Simulation summary

crystal; space group; system; theory; result
CoNiSi2; P21/m; 2 + 2 superlattice; PBEsol+DMFT; "long-time d-shell moment in the paramagnet (maximum over sites) 0.251 Bohr magnetons; largest instantaneous d-shell moment m_inst 1.344 Bohr magnetons; quasiparticle mass renormalization 1.492"
ZrTiMn₄; F-43m, no. 216; -; PBEsol+DMFT; "long-time d-shell moment in the paramagnet (maximum over sites) 0.710 Bohr magnetons; largest instantaneous d-shell moment m_inst 2.132 Bohr magnetons; quasiparticle mass renormalization 1.699"
IrNi₃; Imm2, no. 44; -; PBEsol+DMFT; "long-time d-shell moment in the paramagnet (maximum over sites) 0.270 Bohr magnetons; largest instantaneous d-shell moment m_inst 1.060 Bohr magnetons; quasiparticle mass renormalization 1.702"
TiRu; P4/nmm, no. 129; -; PBEsol+DMFT; "long-time d-shell moment in the paramagnet (maximum over sites) 0.087 Bohr magnetons; largest instantaneous d-shell moment m_inst 1.591 Bohr magnetons; quasiparticle mass renormalization 1.161"
CuNi; P-6m2, no. 187; superlattice with 3/3 periodicity; PBEsol+DMFT; "long-time d-shell moment in the paramagnet (maximum over sites) 0.327 Bohr magnetons; largest instantaneous d-shell moment m_inst 1.040 Bohr magnetons; quasiparticle mass renormalization 2.164"
Li₄Ni; I4/mmm, no. 139; -; PBEsol+DMFT; "long-time d-shell moment in the paramagnet (maximum over sites) 0.211 Bohr magnetons; largest instantaneous d-shell moment m_inst 0.937 Bohr magnetons; quasiparticle mass renormalization 1.420"
FeRuNi2Au4; P4mm; 2 + 2 superlattice; PBEsol+DMFT; "long-time d-shell moment in the paramagnet (maximum over sites) 2.545 Bohr magnetons; largest instantaneous d-shell moment m_inst 2.751 Bohr magnetons"
TiRh2Si; I4/mmm; -; PBEsol+DMFT; "long-time d-shell moment in the paramagnet (maximum over sites) 0.081 Bohr magnetons; largest instantaneous d-shell moment m_inst 1.532 Bohr magnetons; quasiparticle mass renormalization 1.115"
MnCo6Pt; Pmm2; -; PBEsol+DMFT; "long-time d-shell moment in the paramagnet (maximum over sites) 1.639 Bohr magnetons; largest instantaneous d-shell moment m_inst 2.603 Bohr magnetons; quasiparticle mass renormalization 2.169"
NbSeS; R3m, no. 160; superlattice with 1/1 periodicity; PBEsol+DMFT; "long-time d-shell moment in the paramagnet (maximum over sites) 0.263 Bohr magnetons; largest instantaneous d-shell moment m_inst 1.702 Bohr magnetons; quasiparticle mass renormalization 1.185"
Nb₂Cd₃Ir₃; R-3m, no. 166; superlattice with 1/1 periodicity; PBEsol+DMFT; "long-time d-shell moment in the paramagnet (maximum over sites) 0.173 Bohr magnetons; largest instantaneous d-shell moment m_inst 1.735 Bohr magnetons; quasiparticle mass renormalization 1.060"
Cs₂MoBr₆; P-3m1, no. 164; -; PBEsol+DMFT; "long-time d-shell moment in the paramagnet (maximum over sites) 1.911 Bohr magnetons; largest instantaneous d-shell moment m_inst 2.352 Bohr magnetons; quasiparticle mass renormalization 3.177"
cobalt(II) selenide; -; ultrathin sheet, bilayer, 180° twist, Se on top of Se; PBEsol+DMFT; "long-time d-shell moment in the paramagnet (maximum over sites) 0.340 Bohr magnetons; largest instantaneous d-shell moment m_inst 1.524 Bohr magnetons; quasiparticle mass renormalization 1.600"
Ni₂AsSe₂; -; ultrathin sheet, bilayer, 180° twist, Se on top of Se; PBEsol+DMFT; "long-time d-shell moment in the paramagnet (maximum over sites) 0.070 Bohr magnetons; largest instantaneous d-shell moment m_inst 1.042 Bohr magnetons; quasiparticle mass renormalization 1.167"
Fe₆AlGa; P4/mmm, no. 123; superlattice with 1/1 periodicity; PBEsol+DMFT; "long-time d-shell moment in the paramagnet (maximum over sites) 2.257 Bohr magnetons; largest instantaneous d-shell moment m_inst 2.567 Bohr magnetons"
MoPdCoNiGe2; P4mm; 2 + 2 superlattice; PBEsol+DMFT; "long-time d-shell moment in the paramagnet (maximum over sites) 0.265 Bohr magnetons; largest instantaneous d-shell moment m_inst 1.816 Bohr magnetons; quasiparticle mass renormalization 1.351"
NiPtZn₆; P4/mmm, no. 123; superlattice with 1/1 periodicity; PBEsol+DMFT; "long-time d-shell moment in the paramagnet (maximum over sites) 0.033 Bohr magnetons; largest instantaneous d-shell moment m_inst 0.877 Bohr magnetons; quasiparticle mass renormalization 1.061"
SrIrRhB₂; F222, no. 22; superlattice with 1/1 periodicity; PBEsol+DMFT; "long-time d-shell moment in the paramagnet (maximum over sites) 0.000 Bohr magnetons; largest instantaneous d-shell moment m_inst 1.198 Bohr magnetons; quasiparticle mass renormalization 1.020"
Sr₂MnZnO₂SeS; P3m1, no. 156; superlattice with 1/1 periodicity; PBEsol+DMFT; "long-time d-shell moment in the paramagnet (maximum over sites) 4.783 Bohr magnetons; largest instantaneous d-shell moment m_inst 4.806 Bohr magnetons"
NbWS₄; R-3m, no. 166; superlattice with 1/1 periodicity; PBEsol+DMFT; "long-time d-shell moment in the paramagnet (maximum over sites) 0.115 Bohr magnetons; largest instantaneous d-shell moment m_inst 1.669 Bohr magnetons; quasiparticle mass renormalization 1.051"
Sr₄NiCo₃; Pmm2, no. 25; -; PBEsol+DMFT; "long-time d-shell moment in the paramagnet (maximum over sites) 0.849 Bohr magnetons; largest instantaneous d-shell moment m_inst 1.491 Bohr magnetons; quasiparticle mass renormalization 2.500"